First-principles data

DFT-r2SCAN run on glassy InGaZnO4, O atom (bonded to 1 In, 1 Ga and 2 Zn; 3.82 Å from the defect) at interstitial H (charge -1; as a hydroxyl; nearest metals In at 2.4 Å, Zn at 2.5 Å, Ga at 2.6 Å, Zn at 2.9 Å and In at 3.0 Å) (remark: such values missed their lab check; a learned potential made the glass; the structure isn't a minimum in HSE06; it may ionize in a larger cell; metals trap two of the electrons, and in HSE06 such forms are almost never as stable as charge +1) finished: C_Q (e²qQ/h) of ¹⁷O = 2.92 MHz, electric-field-gradient (EFG) asymmetry η = 0.33